DFT results

β-Si3N4 (0001) facet functionalized with NH2 at 6.0/nm² and NH at 6.0/nm², surface N atom (bonded to 2 H and Si, and to Ga of the adsorbate; donating an H bond to N; level with the adsorbate-free surface's top heavy atom) beside the adsorbed product of the step N-H* + GaEt3 → N-GaEt2* + C2H6, surface coverage 0.67 nm⁻² by HSE06 ΔSCF on r2SCAN+rVV10 geometries (remark: its lab check passed, but had no case like this; the product may have lower forms) -> nitrogen 1s ionisation energy referred to the adsorbate-free surface's vacuum level after calibration against a single measured line 402.79 eV, ΔBE(N 1s) vs. the substrate peak 2.36 eV
(101) face of alpha-cristobalite SiO2 carrying 4.9 hydroxyls per square nanometre as single silanols, N atom (in Cl2H2NSi; bonded to 2 H and Si; accepting an H bond from O, donating an H bond to O) of the adsorbed product of the step O-SiCl3* + NH3 → O-SiCl2(NH2)* + HCl (earlier: SiCl4 binds at O-H and loses Cl as HCl), surface coverage 0.61 nm⁻² by HSE06 ΔSCF on r2SCAN+rVV10 geometries (remark: its lab check passed, but had no case like this; the product may have lower forms) -> nitrogen 1s ionisation energy referred to the adsorbate-free surface's vacuum level after calibration against a single measured line 405.07 eV
HfO2(-111) (monoclinic, hydroxylated, 2.3 terminal OH nm⁻² + 2.3 bridging OH nm⁻²), N atom (in C8H21HfN2O; bonded to 2 C and Hf) of the adsorbed product of the step O-Hf(NEt2)3* + H2O → O-Hf(NEt2)2(OH)* + HNEt2 (earlier: Hf(NEt2)4 binds at O-H and loses NEt2 as HNEt2), surface coverage 0.76 nm⁻² by r2SCAN ΔSCF on r2SCAN+rVV10 geometries (remark: its lab check passed, but had no case like this; the product may have lower forms) -> nitrogen 1s ionisation energy referred to the adsorbate-free surface's vacuum level after calibration against a single measured line 402.57 eV
bare Ru(0001), N atom (bonded to 2 C and Si, and to Ru of the surface) of intact adsorbed trimethyl(pyrrolidino)silane, coverage 0.99 per nm² by PBEsol ΔSCF on r2SCAN+rVV10 geometries (remark: its lab check passed, but had no case like this) -> N 1s XPS peak position on a Fermi-referenced binding-energy scale calibrated with one measured line 399.14 eV